{"formula": "single gas-phase pair of neutral As and W atoms", "case": "lowest electronic state found, relative to the separate atoms", "xc": "scalar-relativistic r2SCAN", "remark": "not checked against measurements", "interaction potential at an internuclear distance of 0.8 Å [eV]": 487.6, "interaction potential at an internuclear distance of 0.9 Å [eV]": 298.1}
{"formula": "single gas-phase pair of neutral Cu and Ge atoms", "case": "lowest electronic state found, relative to the separate atoms", "xc": "scalar-relativistic LDA", "remark": "not checked against measurements", "interaction potential at an internuclear distance of 0.6 Å [eV]": 800.2, "interaction potential at an internuclear distance of 0.7 Å [eV]": 462.5, "interaction potential at an internuclear distance of 0.8 Å [eV]": 274.8, "interaction potential at an internuclear distance of 0.9 Å [eV]": 163.5, "interaction potential at an internuclear distance of 1 Å [eV]": 95.38, "interaction potential at an internuclear distance of 1.1 Å [eV]": 56.32}
{"formula": "single gas-phase pair of neutral V and Re atoms", "case": "lowest electronic state found, relative to the separate atoms", "xc": "scalar-relativistic LDA", "remark": "not checked against measurements", "interaction potential at an internuclear distance of 0.7 Å [eV]": 655.6, "interaction potential at an internuclear distance of 0.8 Å [eV]": 365.9, "interaction potential at an internuclear distance of 0.9 Å [eV]": 207.4}
{"formula": "homonuclear pair of neutral bismuth atoms in isolation", "case": "lowest electronic state found, relative to the separate atoms", "xc": "scalar-relativistic PBE0", "remark": "not checked against measurements", "interaction potential at an internuclear distance of 1 Å [eV]": 466.9, "interaction potential at an internuclear distance of 1.1 Å [eV]": 298.9}